Calculated properties

MoFeTlF6 in I-4m2 by r2SCAN+U => formation energy -2.52 eV/atom
In4Co2Y3 in P-6 by DFT (r2SCAN) => density 7.17 g/cm³, energy above competing phases 63 meV/atom, cohesive energy 3.91 eV/atom, states at Fermi level 0.50 per eV per atom
ZnBa3Sb2O9 in P63/mmc by r2SCANh => calculated band gap 4.10 eV
Tl2PtS2 in Immm by r2SCAN+rVV10 => shear modulus 9 GPa, Young's modulus 25 GPa
Mn2MoF7 in C2 by DFT (r2SCAN) => volume 13.7 Å³/atom
lithium hexafluorotantalate (LiTaF6) in R-3 by r2SCAN+rVV10 => calculated band gap 7.11 eV
PtIr2Fe2Mn in C2/m by DFT (r2SCAN) => density 14.90 g/cm³, cohesive energy 5.72 eV/atom, states at Fermi level 0.528 per eV per atom
BiLaO2Cl2 in P4mm by r2SCANh => volume 19.1 Å³/atom